SnPb2GeSe4 (P4/mmm, No. 123) was studied in DFT (r2SCAN) (remark: doubtful: the cell and its end members may not have kept one structure), where its mixing enthalpy with respect to Pm-3m SnPb3Se4 and Pm-3m SnGe3Se4 equals 36.34 meV atom⁻¹.